Formula  Case  Theory  Remark  Isotropic ⁶⁹Ga hyperfine coupling [MHz]  Principal ⁶⁹Ga hyperfine value (smallest in size) [MHz]  Principal ⁶⁹Ga hyperfine value (middle in size) [MHz]  Principal ⁶⁹Ga hyperfine value (largest in size) [MHz]
amorphous indium-gallium oxide (1:5 In:Ga)  Ga atom (neighbours O at 1.83, 1.83, 1.85 and 1.97 Å; nearest metal Ga at 3.04 Å; 4.5 Å from the defect) at an O vacancy holding two H (charge +1; as H2; the missing O was bonded to 3 Ga; nearest metals Ga at 2.2 Å, Ga at 2.2 Å, Ga at 2.5 Å, In at 3.5 Å and Ga at 3.7 Å)  HSE06 on r2SCAN geometries  not checked against measurements; a learned potential made the glass; it may ionize in a larger cell; this method's Ga and In couplings were 30 to 70% too small in two measured radicals; the isotropic part lacks core polarization; this form is never the stable one in HSE06  41.8  40.3  40.5  44.7
a-InGaZnO4 cooled at a rate of 3 × 10¹² K/s  Ga atom (neighbours O at 1.82, 1.86, 1.87 and 1.90 Å; nearest metal Zn at 2.98 Å; 4.54 Å from the defect) at an O vacancy (charge +1; the missing O was bonded to 1 Ga and 2 Zn; nearest metals Ga at 1.8 Å, Zn at 2.1 Å, Zn at 2.1 Å, Zn at 3.2 Å and Zn at 3.5 Å)  HSE06 on r2SCAN geometries  not checked against measurements; a learned potential made the glass; this method's Ga and In couplings were 30 to 70% too small in two measured radicals; the isotropic part lacks core polarization; this form is never the stable one in HSE06  75.2  72.3  72.7  80.6
amorphous gallium-zinc oxide (5:1 Ga:Zn)  Ga atom (neighbours O at 1.84, 1.93, 1.93, 1.94 and 2.15 Å; nearest metal Ga at 2.87 Å; 2.54 Å from the defect) at interstitial H (charge 0; as H on metal; nearest metals Zn at 1.8 Å, Zn at 2.3 Å, Ga at 2.5 Å, Ga at 2.9 Å and Ga at 3.1 Å)  HSE06 on r2SCAN geometries  a learned potential made the glass; this method's Ga and In couplings were 30 to 70% too small in two measured radicals; the isotropic part lacks core polarization; this form is never the stable one in HSE06  -30.1  -29.1  -30.2  -31.0
amorphous Ga2O3  Ga atom (neighbours O at 1.87, 1.89, 1.91, 1.95 and 1.96 Å; nearest metal Ga at 2.89 Å; 2.53 Å from the defect) at interstitial H (charge 0; as unbonded H; nearest metals Ga at 2.4 Å, Ga at 2.4 Å, Ga at 2.5 Å, Ga at 2.7 Å and Ga at 3.0 Å)  DFT-r2SCAN  a learned potential made the glass; this method's Ga and In couplings were 30 to 70% too small in two measured radicals; the isotropic part lacks core polarization; this form is never the stable one in HSE06  -35.3  -34.7  -35.1  -36.2
amorphous In-Ga oxide (In:Ga = 1:1)  Ga atom (neighbours O at 1.84, 1.95, 2.02 and 2.06 Å; nearest metal Ga at 2.73 Å; 1.74 Å from the defect) with the most spin in its sphere at an O vacancy (charge +1; the missing O was bonded to 1 In and 2 Ga; nearest metals Ga at 1.7 Å, Ga at 1.8 Å, In at 2.5 Å, In at 3.5 Å and In at 3.8 Å)  LAK on r2SCAN geometries  not checked against measurements; a learned potential made the glass; the isotropic part lacks core polarization; this form is never the stable one in HSE06  1350  1289  1292  1468
amorphous gallium-zinc oxide (2:1 Ga:Zn)  Ga atom (neighbours O at 1.81, 1.84, 1.87 and 1.91 Å; nearest metal Zn at 2.77 Å; 4.71 Å from the defect) at an O vacancy (charge +1; the missing O was bonded to 2 Ga and 1 Zn; nearest metals Zn at 1.9 Å, Ga at 2.1 Å, Ga at 2.3 Å, Ga at 3.5 Å and Zn at 3.8 Å)  HSE06 on r2SCAN geometries  not checked against measurements; a learned potential made the glass; this method's Ga and In couplings were 30 to 70% too small in two measured radicals; the isotropic part lacks core polarization; this form is never the stable one in HSE06  31.8  29.7  30.1  35.6
amorphous gallium-zinc oxide (1:5 Ga:Zn)  Ga atom (neighbours O at 1.83, 1.85 and 1.87 Å; nearest metal Zn at 2.68 Å; 1.53 Å from the defect) with the most spin in its sphere at an O vacancy (charge +1; the missing O was bonded to 1 Ga and 3 Zn; nearest metals Ga at 1.5 Å, Zn at 1.9 Å, Zn at 2.2 Å, Zn at 2.3 Å and Zn at 3.4 Å)  DFT-r2SCAN  not checked against measurements; a learned potential made the glass; this method's Ga and In couplings were 30 to 70% too small in two measured radicals; the isotropic part lacks core polarization; this form is never the stable one in HSE06  1025  957  961  1158
amorphous gallium-zinc oxide (1:1 Ga:Zn)  Ga atom (neighbours O at 1.81, 1.87 and 1.92 Å; nearest metal Zn at 2.79 Å; 2.84 Å from the defect) with the most spin in its sphere at an O vacancy holding one H (charge 0; as H on metal; the missing O was bonded to 2 Ga and 1 Zn; nearest metals Zn at 1.8 Å, Ga at 1.9 Å, Zn at 2.5 Å, Ga at 2.8 Å and Ga at 3.3 Å)  LAK on r2SCAN geometries  not checked against measurements; a learned potential made the glass; the isotropic part lacks core polarization; this form is never the stable one in HSE06  2760  2679  2681  2918
amorphous indium gallium zinc oxide with an atomic ratio of In:Ga:Zn = 1:1:2  Ga atom (neighbours O at 1.83, 1.84, 1.87 and 1.95 Å; nearest metal Zn at 2.81 Å; 4.54 Å from the defect) at an O vacancy (charge +1; the missing O was bonded to 1 In, 1 Ga and 2 Zn; nearest metals Ga at 1.9 Å, Zn at 1.9 Å, In at 2.1 Å, Zn at 2.4 Å and In at 3.3 Å)  DFT-r2SCAN  not checked against measurements; a learned potential made the glass; it may ionize in a larger cell; this method's Ga and In couplings were 30 to 70% too small in two measured radicals; the isotropic part lacks core polarization; this form is never the stable one in HSE06  114  111  111  119
amorphous gallium-zinc oxide (1:2 Ga:Zn)  Ga atom (neighbours O at 1.82, 1.84, 1.88 and 1.88 Å; nearest metal Ga at 2.83 Å; 4.14 Å from the defect) at an O vacancy (charge +1; the missing O was bonded to 1 Ga and 2 Zn; nearest metals Ga at 1.8 Å, Zn at 2.1 Å, Zn at 2.3 Å, Zn at 3.2 Å and Ga at 3.4 Å)  LAK on r2SCAN geometries  not checked against measurements; a learned potential made the glass; it may ionize in a larger cell; the isotropic part lacks core polarization; this form is never the stable one in HSE06  93.0  90.0  91.0  98.0
amorphous In-Ga-Zn oxide (In:Ga:Zn = 1:1:4)  Ga atom (neighbours O at 1.87, 1.89, 1.91 and 1.94 Å; nearest metal Zn at 3.16 Å; 1.93 Å from the defect) at an O vacancy (charge +1; the missing O was bonded to 2 Ga and 2 Zn; nearest metals Ga at 1.8 Å, Ga at 1.9 Å, Zn at 2.5 Å, Zn at 2.7 Å and Zn at 3.3 Å)  DFT-r2SCAN  not checked against measurements; a learned potential made the glass; it may ionize in a larger cell; this method's Ga and In couplings were 30 to 70% too small in two measured radicals; the isotropic part lacks core polarization; this form is never the stable one in HSE06  166  159  159  180
amorphous indium gallium zinc oxide with an atomic ratio of In:Ga:Zn = 1:3:2  Ga atom (neighbours O at 1.82, 1.83 and 1.84 Å; nearest metal Ga at 2.67 Å; 1.9 Å from the defect) with the most spin in its sphere at an O vacancy (charge +1; the missing O was bonded to 2 Ga and 1 Zn; nearest metals Ga at 1.9 Å, Ga at 1.9 Å, Zn at 2.8 Å, Ga at 3.2 Å and Ga at 3.3 Å)  DFT-r2SCAN  not checked against measurements; a learned potential made the glass; this method's Ga and In couplings were 30 to 70% too small in two measured radicals; the isotropic part lacks core polarization; this form is never the stable one in HSE06  1019  953  956  1147
amorphous indium gallium zinc oxide with an atomic ratio of In:Ga:Zn = 1:2:1  Ga atom (neighbours O at 1.86, 1.97 and 1.99 Å; nearest metal Zn at 3.16 Å; 1.67 Å from the defect) with the most spin in its sphere at an O vacancy (charge +1; the missing O was bonded to 3 Ga; nearest metals Ga at 1.7 Å, Ga at 2.7 Å, Ga at 3.2 Å, Zn at 3.3 Å and Zn at 3.4 Å)  LAK on r2SCAN geometries  not checked against measurements; a learned potential made the glass; the isotropic part lacks core polarization; this form is never the stable one in HSE06  3916  3843  3844  4062
amorphous In-Ga-Zn oxide (In:Ga:Zn = 2:3:1)  Ga atom (neighbours O at 1.84, 1.85, 1.89 and 1.92 Å; nearest metal Zn at 3.03 Å; 4.39 Å from the defect) at an O vacancy (charge +1; the missing O was bonded to 1 In and 2 Ga; nearest metals Ga at 1.8 Å, Ga at 2.0 Å, In at 2.3 Å, Ga at 3.4 Å and Zn at 3.6 Å)  HSE06 on r2SCAN geometries  not checked against measurements; a learned potential made the glass; this method's Ga and In couplings were 30 to 70% too small in two measured radicals; the isotropic part lacks core polarization; this form is never the stable one in HSE06  75.0  72.4  72.6  80.0
amorphous indium gallium zinc oxide with an atomic ratio of In:Ga:Zn = 3:1:1  Ga atom (neighbours O at 1.80, 1.85 and 1.85 Å; nearest metal In at 3.02 Å; 1.98 Å from the defect) at an O vacancy (charge +1; the missing O was bonded to 3 In and 1 Ga; nearest metals In at 1.9 Å, Ga at 2.0 Å, In at 2.7 Å, In at 2.7 Å and In at 3.6 Å)  LAK on r2SCAN geometries  not checked against measurements; a learned potential made the glass; the isotropic part lacks core polarization; this form is never the stable one in HSE06  447  405  411  526
amorphous In-Ga oxide (In:Ga = 1:2)  Ga atom (neighbours O at 1.79, 1.84 and 1.91 Å; nearest metal Ga at 2.85 Å; 1.88 Å from the defect) with the most spin in its sphere at an O vacancy (charge +1; the missing O was bonded to 2 Ga; nearest metals Ga at 1.7 Å, Ga at 1.9 Å, Ga at 2.6 Å, In at 3.3 Å and In at 3.6 Å)  HSE06 on r2SCAN geometries  not checked against measurements; a learned potential made the glass; this method's Ga and In couplings were 30 to 70% too small in two measured radicals; the isotropic part lacks core polarization; this form is never the stable one in HSE06  1169  1104  1106  1298